Within r²SCAN, amorphous tantalum aluminum oxide (Ta0.66Al0.34O2.16) (remark: a learned potential made the glass) is found to have a dielectric constant κ (static) of 15.3.